Computed values

At the HSE06 level, the neutral indium vacancy in In$_{2}$Ga$_{3}$P$_{5}$ (I$\bar{4}$m2, tetragonal) (30-atom cell, chemical potentials of the pure elements) (remark: doubtful: it includes the strain energy of another functional's geometry) shows a formation energy of 4.9 eV.
According to r²SCAN, a neutral Te vacancy (next to 1 Cd and 3 Mg) in Mg2Cd3Se3Te2 (Cm) (30-atom cell, from the pure elements) has a formation energy of 3.3 eV.
At the r2SCAN+SOC level, a neutral W vacancy (site 1 of 5) in W5MoIr5Cu (Pm) (24-atom cell, from the pure elements) shows a formation energy of 3.1 eV.
At the LDA level, a neutral Mg vacancy in Mg2Sc3Ag (P4/mmm) (24-atom cell, from the pure elements) (remark: doubtful: it includes the strain energy of another functional's geometry) shows a formation energy of 2.0 eV.